Calculated properties

## orthorhombic PtAg2I3Br (space group Amm2), on the lattice of K2PtI3Br
PBE0 results
computed min. direct gap: 2.245 eV

## rhombohedral ordered In0.75Ga0.25Se0.75S0.25 (space group R3m), +3.6% shear strain between [11-20] and [0001]
HSE06+D3(BJ) results
computed min. direct gap: 1.278 eV

## triclinic C9H7As3 (space group P-1), at 4 GPa
CAM-B3LYP results
computed min. direct gap: 3.497 eV

## vacancy-ordered double perovskite rubidium hexachlorotellurate(IV) (space group Fm-3m)
vdW-DF-cx results
computed min. direct gap: 2.615 eV